DFT results

We ran r²SCAN+rVV10 on polar orthorhombic (Pca21) Hf0.5Zr0.5O2 with Sr on 6.25% of the cation sites and W on 6.25% of the cation sites (stress-free, one quasi-random Hf14Zr14Sr2W2O64 cell, single domain, axis 1 the long one and 3 along the polarization as counted from fluorite) and found that its clamped-ion contribution to the piezoelectric constant e33 is 0.62 C m⁻², its e33^int is -2.42 C m⁻² and its unrelaxed-ion elastic constant C33 is 433 GPa.